Simulation summary

Q: What does r2SCAN+rVV10 give for the (210) MgNi₂ surface [Fd3̄m]?
A: The surface energy is 2.1 J/m².

Q: What does DFT-r2SCAN give for the (001) Li₃YPt₂ surface [C2/m]?
A: The surface energy is 0.7 J/m².

Task: estimate the DFT-r2SCAN result for the (116) Sr₂Pd₃Sb₃ surface [Immm].
Answer: surface energy 0.7 J/m²

Q: What does DFT-PBEsol give for the (112̄0) BaPd₃Cu₂ surface [P6/mmm]?
A: The surface energy is 1.4 J/m².

Task: estimate the r2SCAN+rVV10 result for the (101̄4) HfTaC₂ surface [R3̄m].
Answer: surface energy 2.1 J/m²

Q: What does DFT-r2SCAN give for the (010) α-bismuth tantalate surface (remark: may be polar)?
A: The surface energy is 1.6 J/m².

Q: What does DFT-r2SCAN give for the (001) SrWN₃ surface [P1] (remark: may be polar)?
A: The surface energy is 1.2 J/m².

Task: estimate the DFT-r2SCAN result for the (213̄1) Ba₈La₁₅LuO₃₂ surface [R3̄m].
Answer: surface energy 0.9 J/m²

Q: What does DFT-r2SCAN give for the (101̄0) Pt₃Be₂ surface [P3̄m1]?
A: The surface energy is 2.2 J/m².

Q: What does DFT-r2SCAN give for the (103) MgZnSe₂ surface [I4̄2d]?
A: The surface energy is 0.6 J/m².

Task: estimate the DFT-r2SCAN result for the (101) Y₂Ir₂Ge surface [C2/c].
Answer: surface energy 1.3 J/m²

Task: estimate the DFT-r2SCAN result for the (110) surface of GeV2O6 [P42/mnm].
Answer: surface energy 0.6 J/m²